Relaxed structures from a DFT study of Mo(cyclo[C(CHCH3)CHCHCHCHCH])(PhEt) adsorbed on Mo(110) precovered with 4.6 CN per nm²

They can include metastable forms and reference structures, such as a clean host or a free molecule. Learned potentials proposed many of the starting structures, and made any amorphous part.

A slab (C24H19Mo101N8), relaxed in rev-vdW-DF2 with the first 50 atoms held:
152
Lattice="13.6343 0 0 -4.5448 12.8545 0 0 0 27.5" pbc="T T F"
Mo 0 0 6
Mo 2.727 0 6
Mo 5.454 0 6
Mo 8.181 0 6
Mo 10.907 0 6
Mo -0.909 2.571 6
Mo 1.818 2.571 6
Mo 4.545 2.571 6
Mo 7.272 2.571 6
Mo 9.998 2.571 6
Mo -1.818 5.142 6
Mo 0.909 5.142 6
Mo 3.636 5.142 6
Mo 6.363 5.142 6
Mo 9.089 5.142 6
Mo -2.727 7.713 6
Mo 0 7.713 6
Mo 2.727 7.713 6
Mo 5.454 7.713 6
Mo 8.181 7.713 6
Mo -3.636 10.284 6
Mo -0.909 10.284 6
Mo 1.818 10.284 6
Mo 4.545 10.284 6
Mo 7.272 10.284 6
Mo 0.909 1.286 8.226
Mo 3.636 1.286 8.226
Mo 6.363 1.286 8.226
Mo 9.089 1.286 8.226
Mo 11.816 1.286 8.226
Mo 0 3.856 8.226
Mo 2.727 3.856 8.226
Mo 5.454 3.856 8.226
Mo 8.181 3.856 8.226
Mo 10.907 3.856 8.226
Mo -0.909 6.427 8.226
Mo 1.818 6.427 8.226
Mo 4.545 6.427 8.226
Mo 7.272 6.427 8.226
Mo 9.999 6.427 8.226
Mo -1.818 8.998 8.226
Mo 0.909 8.998 8.226
Mo 3.636 8.998 8.226
Mo 6.363 8.998 8.226
Mo 9.089 8.998 8.226
Mo -2.727 11.569 8.226
Mo 0 11.569 8.226
Mo 2.727 11.569 8.226
Mo 5.454 11.569 8.226
Mo 8.181 11.569 8.226
Mo 8.2 0.016 10.416
Mo -0.883 2.581 10.424
Mo 1.809 2.584 10.421
Mo 7.298 2.552 10.431
Mo 9.984 2.551 10.396
Mo 11.773 5.121 10.4
Mo -0.01 7.713 10.392
Mo 5.434 7.7 10.431
Mo 4.535 10.241 10.409
Mo 1.839 10.297 10.433
Mo 7.282 10.264 10.44
Mo 6.379 12.843 10.442
Mo 2.729 0.041 10.503
Mo 13.617 0.005 10.456
Mo 4.562 2.557 10.482
Mo 6.376 5.143 10.459
Mo 9.081 5.134 10.464
Mo 0.891 5.151 10.531
Mo 3.615 5.155 10.483
Mo 2.698 7.695 10.544
Mo 8.155 7.717 10.471
Mo 10.881 7.717 10.476
Mo -3.627 10.324 10.486
Mo -0.905 10.286 10.514
Mo 0.921 12.844 10.453
Mo 11.798 1.325 12.55
Mo 10.866 3.843 12.533
Mo 2.781 11.55 12.536
Mo -0.11 3.914 12.627
Mo 5.647 3.869 12.587
Mo 7.299 6.502 12.64
Mo -0.957 6.56 12.55
Mo 0.874 8.887 12.62
Mo 6.322 8.975 12.637
Mo 5.457 11.496 12.584
Mo -2.778 11.775 12.645
Mo 9.15 1.238 12.721
Mo 3.786 1.255 12.683
Mo 6.408 1.253 12.723
Mo 0.999 1.51 12.719
Mo 2.887 3.759 12.687
Mo 8.216 3.793 12.717
Mo 4.574 6.383 12.654
Mo 9.902 6.476 12.661
Mo 3.654 8.928 12.746
Mo 8.124 11.385 12.743
Mo -0.021 11.536 12.691
Mo 9.183 9.007 12.778
Mo -1.845 9.131 12.794
Mo 1.7 6.189 13.201
C 11.178 5.548 13.95
C 4.174 4.567 14.02
N -1.453 4.769 14.045
C 2.379 9.952 13.966
N -4.075 12.706 13.953
N 1.261 3.126 14.138
C 1.389 4.41 14.148
C -1.616 10.663 14.104
N 1.341 10.672 14.051
C 12.888 0.261 14.175
C 3.125 7.152 14.221
C 0.356 7.311 14.152
N -0.647 8.083 14.159
N 5.173 5.211 14.422
N -1.337 11.797 14.526
Mo 6.385 12.724 14.54
N 4.13 7.734 14.61
C 8.407 7.722 14.733
C 6.958 7.958 14.689
C 7.756 0.718 14.769
H 3.148 1.638 14.765
C 9.245 2.74 14.773
C 5.289 0.972 14.865
C 9.113 1.278 14.907
C 6.6 1.573 14.915
C 6.804 2.997 14.87
C 6.445 9.309 14.879
C 8.752 10.18 14.881
C 8.102 3.594 14.96
C 9.285 8.831 15.019
C 7.326 10.458 14.964
H 10.224 3.141 15.056
H 8.747 6.762 15.143
H 6.3 7.169 15.071
H 3.096 12.53 15.086
H 0.768 12.76 15.094
H 5.99 3.612 15.238
H 5.453 9.386 15.322
H 9.424 10.95 15.264
C 4.059 1.639 15.428
H 8.214 4.569 15.437
H 4.208 2.687 15.709
H 9.693 0.834 15.812
H 10.921 7.65 15.761
H 7.068 11.209 15.792
H -2.482 9.392 15.94
C 10.403 8.591 16.01
H 3.7 1.061 16.294
C 9.845 8.525 17.439
H 9.11 7.712 17.546
H 9.347 9.467 17.713
H 10.656 8.346 18.16
